Mg2CdZnO4 (P3m1) (at 6 GPa) was studied in HSE06+D4, where its calculated energy gap equals 2.5 eV.

NbMo (Cmm2) (-1.5% biaxial strain in the (001) plane) was studied in r2SCAN, where its unit cell dimension a equals 3.166 Å, its b equals 4.514 Å, its cell parameter along the c axis equals 13.83 Å, its mass per unit volume equals 9.520 g/cm³, its mean nearest-neighbor separation equals 2.736 Å and its shortest bond length from Mo to its first coordination sphere equals 2.694 Å.

Within PBE, In2PAs (P-4m2) (-1.5% biaxial strain in the (001) plane) is found to have a strain-induced change in total energy of 3.320 meV per atom and an average of the two in-plane principal stresses (tension taken as positive) of -1.207 GPa.

Within PBE, Sn3Ge3N8 (R3, no. 146) (biaxial ε∥ = +0.8%, (0001) plane) is found to have a strain-induced change in total energy of 1.201 meV per atom and an average of the two in-plane principal stresses (tension taken as positive) of 2.008 GPa.

Within PBEsol, NaRbAu2 (Fm-3m, no. 225) is found to have an atomic volume of 26 Å³/atom.

CHfSiO6 (P1, no. 1) (biaxial ε∥ = +1%, (100) plane) was studied in PBEsol, where its strain-induced change in total energy equals 1.640 meV per atom and its average of the two in-plane principal stresses (tension taken as positive) equals 2.413 GPa.

NaNO2 (Imm2) (+0.8% uniaxial strain along [010]) was studied in r2SCAN, where its average electron effective mass equals 2.85 m0.

In the lab, unstrained Mo0.5W0.5S2 (alloy, P63/mmc) shows a smallest direct gap of 1.86 eV (300 K, A exciton transition energy, exciton binding not added). WMoS4 (P-6m2, no. 187) (biaxial ε∥ = -1.5%, (0001) plane) was studied in PBE0@PBE, where its calculated Eg^dir equals 3.011 eV.